First-principles data

compound & theory & remark & activation energy for adatom hopping along the easiest direction [eV] & exchange diffusion barrier with a surface atom [eV] \\
\hline
single Mo adatom on the Cu(100) surface whose outermost layer is one-quarter Si & GGA-PBEsol & not checked against measurements; the adatom is metastable, as it's lower once it enters or rearranges the surface; functionals disagree on its spin; the added element's arrangement is assumed & 1.053 & 0.121 \\